DFT results

Task: estimate the r2SCAN+U result for ZnNi2O4 (space group I4_1/amd, No. 141).
Answer: magnetic ordering (Curie) temperature 40 K, T_ord (mean field) 49 K, ΘCW 49 K, spin-wave bandwidth 43 meV, spin-wave stiffness 69 meV Å² and A_exch 0.80 pJ/m